rev-vdW-DF2 run on reaction SiI* + H* → HI* + Si* on Si-terminated Mo5Si3(110) (remark: this method missed its lab check) finished: ETS − EIS, with the reactants adsorbed separately as the initial state = 1.86 eV
r2SCAN meta-GGA run on the bcc Mo(110) / 7 atomic planes of Ta-terminated WC-type TaN(0001) / bcc Mo(110) junction, listed from the bottom up, matched at 15:14:15 surface cells, strained by up to 0.9%, close-packed rows parallel (remark: an idealized interface) finished: lower Mo/TaN interfacial interlayer spacing = 2.37 Å, nearest-neighbor Mo-N distance (shortest) across the lower TaN/Mo interface = 3.86 Å, nearest-neighbor Mo-Ta distance (shortest) across the lower TaN/Mo interface = 2.72 Å